First-principles data

- the aqueous oxidation of the Si-H bond of SiH(NH2)2-H (a cluster model of hydrogen-rich nitride or polysilazane) by HO2⁻, 3 further explicit waters, etchant at 1 mol/L, multistep oxidation: ωB97M-V/SMD//B3LYP-D4 (remark: this method missed its lab check; probably too high, as this functional overestimates saddles with a long O-O bond) electronic energy of the fourth transition state relative to the separated reactants (H-O forms, Si-H breaks, O-O breaks and H transfer) -11.8 kJ/mol